* CuSn$_{2}$GaO$_{4}$ (C2/m): HSE06 hybrid DFT computed lowest direct bandgap 2.390 eV
* zinc perrhenate (P$\bar{3}$m1), 2D sheet, number of layers: 1: HSE03 computed lowest direct bandgap 5.297 eV
* MgNiO$_{3}$ (R$\bar{3}$), (0001)-oriented surface, 4.5 Å slab: rVV10 computed lowest direct bandgap 1.444 eV
* CsPO$_{2}$H$_{2}$ (Pnma), (001)-oriented surface, 11.9 Å slab: HSE06 hybrid DFT computed lowest direct bandgap 5.992 eV
* copper(I) iodide (P$\bar{3}$m1): HISS+SOC computed lowest direct bandgap 3.122 eV, orientationally averaged effective hole mass (harmonic average) 0.529 mₑ; vs expt.: CuI (F-43m): band gap 2.95 eV (298 K); CuI (γ, F-43m): hole mass 1.4 m_e
* InSbO3 (R-3), sheet, 3 layers: HSEsol computed lowest direct bandgap 4.212 eV
* HgZn2S3 (R3m), (11-20) surface, 7.8 Å film: HSE06 hybrid DFT computed lowest direct bandgap 2.721 eV
* Ag$_{2}$TeI$_{6}$ (P$\bar{3}$1m), 2D sheet, 4-layer: PBEsol+D3(BJ) computed lowest direct bandgap 1.323 eV
* Lu$_{2}$TiO$_{5}$ (Cmcm), (001)-oriented surface, 15.4 Å slab: HSE03 computed lowest direct bandgap 4.289 eV
* YScInN$_{3}$ (P4/nmm): sX-LDA computed lowest direct bandgap 1.435 eV
* MgSnGe$_{2}$O$_{6}$ (C2/c), (001)-oriented surface, 10.7 Å slab: HISS computed lowest direct bandgap 4.398 eV
* strontium arsenide (Immm): HSE06 hybrid DFT computed lowest direct bandgap 0.816 eV